First-principles data

Calculations on a surface O atom (bonded to H and 2 Al, and to Al of the adsorbate; level with the adsorbate-free surface's top heavy atom; one of 2 alike) beside the adsorbed product of the step O-H* + Al(OiPr)3 → O-Al(OiPr)2* + iPrOH on hydroxylated α-Al2O3(0001), with 15.3 bridging OH per nm² (coverage 0.73 per nm²) with PBEsol ΔSCF on r²SCAN+rVV10 geometries (remark: its lab check passed, but had no case like this; the product may have lower forms) yield a BE(O 1s) relative to E_vac of the surface prior to adsorption (single-line experimental calibration) of 536.29 eV and an O 1s CLS relative to the substrate component of 1.95 eV.